Compound; Symmetry; Functional; Result
SrRhIrSi2 (strontium rhodium iridium silicide); I-4m2; DFT (r2SCAN); resistivity times mean free path along worst axis 23.9 ×10⁻¹⁶ Ω m²
La3Co2Si4 (lanthanum cobalt silicide); C2/m; DFT (r2SCAN); resistivity times mean free path along worst axis 43.0 ×10⁻¹⁶ Ω m²
La2Co2P2N; C2/m; DFT (r2SCAN); "resistivity times mean free path along worst axis 29.0 ×10⁻¹⁶ Ω m²; spin polarisation of current 32 %"
La2Co5Ga4; Fmmm; DFT (r2SCAN); "resistivity times mean free path along worst axis 35.4 ×10⁻¹⁶ Ω m²; spin polarisation of current 36 %"
BaRh2GaP (barium rhodium gallium phosphide); I4mm; DFT (r2SCAN); resistivity times mean free path along worst axis 39.0 ×10⁻¹⁶ Ω m²
Pt3AgGa2; P4/mmm; DFT (r2SCAN); resistivity times mean free path along worst axis 13.5 ×10⁻¹⁶ Ω m²
Y2Sb (yttrium antimonide); I4/mmm; r2SCAN+rVV10; "resistivity times mean free path along worst axis 29.6 ×10⁻¹⁶ Ω m²; spin polarisation of current 29 %"
Sr7Al10; R-3m; DFT (r2SCAN); resistivity times mean free path along worst axis 57.2 ×10⁻¹⁶ Ω m²
BaNi2Al; Pmmn; DFT (r2SCAN); resistivity times mean free path along worst axis 71.1 ×10⁻¹⁶ Ω m²
Sr8Ag2Al; Cm; DFT (r2SCAN); resistivity times mean free path along worst axis 60.6 ×10⁻¹⁶ Ω m²
Mg5In6Bi; Immm; DFT (r2SCAN); resistivity times mean free path along worst axis 14.4 ×10⁻¹⁶ Ω m²
La-Rh-Ir-Ga compound La2RhIrGa; P4/nmm; DFT (r2SCAN); resistivity times mean free path along worst axis 60.4 ×10⁻¹⁶ Ω m²
Ti2CoPt2CuAl2; P-4m2; DFT (r2SCAN); resistivity times mean free path along worst axis 49.6 ×10⁻¹⁶ Ω m²
SrAu10Bi; Pmmm; DFT (r2SCAN); resistivity times mean free path along worst axis 27.1 ×10⁻¹⁶ Ω m²
Ba-Ni-Sn compound BaNiSn3; I4mm; DFT (r2SCAN); resistivity times mean free path along worst axis 24.6 ×10⁻¹⁶ Ω m²
Hf3PtC (hafnium platinum carbide); Cmcm; DFT (r2SCAN); resistivity times mean free path along worst axis 56.4 ×10⁻¹⁶ Ω m²
Sc2AgZn6; P6/mmm; DFT (r2SCAN); resistivity times mean free path along worst axis 19.5 ×10⁻¹⁶ Ω m²
Sr2Pd6AlP (strontium palladium aluminum phosphide); R-3m; DFT (r2SCAN); resistivity times mean free path along worst axis 478 ×10⁻¹⁶ Ω m²
CaCo4Sn4Ge2 (calcium cobalt tin germanide); I-42m; DFT (r2SCAN); "resistivity times mean free path along worst axis 37.4 ×10⁻¹⁶ Ω m²; spin polarisation of current 17 %"
Ca-Ag-Zn compound Ca3Ag4Zn2; C2/m; DFT (r2SCAN); resistivity times mean free path along worst axis 22.1 ×10⁻¹⁶ Ω m²
Zr4InSi (zirconium indium silicide); P4/mcc; DFT (r2SCAN); resistivity times mean free path along worst axis 18.9 ×10⁻¹⁶ Ω m²
Ti-Zn-In compound Ti4Zn3In; P4/mmm; DFT (r2SCAN); resistivity times mean free path along worst axis 53.0 ×10⁻¹⁶ Ω m²
Hf4AgN2; Cmcm; DFT (r2SCAN); resistivity times mean free path along worst axis 32.9 ×10⁻¹⁶ Ω m²
Sr-Ni-Ga compound Sr2Ni4Ga3; Cmce; DFT (r2SCAN); resistivity times mean free path along worst axis 20.9 ×10⁻¹⁶ Ω m²
Hf-Zr-Ni-In compound HfZrNi4In2; P-6m2; DFT (r2SCAN); resistivity times mean free path along worst axis 13.9 ×10⁻¹⁶ Ω m²
Y-In compound Y2In3; Fdd2; DFT (r2SCAN); resistivity times mean free path along worst axis 34.7 ×10⁻¹⁶ Ω m²
YNi2Al2; I4/mmm; DFT (r2SCAN); resistivity times mean free path along worst axis 16.2 ×10⁻¹⁶ Ω m²
Mg2IrAu; P4/mmm; DFT (r2SCAN); resistivity times mean free path along worst axis 35.1 ×10⁻¹⁶ Ω m²
La3Zn3Ge (lanthanum zinc germanide); Imm2; DFT (r2SCAN); resistivity times mean free path along worst axis 210 ×10⁻¹⁶ Ω m²
Pd-Pt compound Pd3Pt; Cmmm; DFT (r2SCAN); "resistivity times mean free path along worst axis 6.07 ×10⁻¹⁶ Ω m²; spin polarisation of current -13 %"
Ba-Rh-Pb compound BaRh3Pb6; Cmcm; DFT (r2SCAN); resistivity times mean free path along worst axis 136 ×10⁻¹⁶ Ω m²
Ca2CoSi (calcium cobalt silicide); Fmm2; r2SCAN+rVV10; resistivity times mean free path along worst axis 78.8 ×10⁻¹⁶ Ω m²